1. InGaZnO₄ in #160: r2SCAN+D3(BJ)-ATM theoretical E_g (direct) 1.789 eV; vs measured: InGaZnO4 (R-3m): band gap 3.5 eV (single crystal)
2. BeZn₂Se₃ in #156, under 1 GPa pressure: QSGW theoretical E_g (direct) 3.948 eV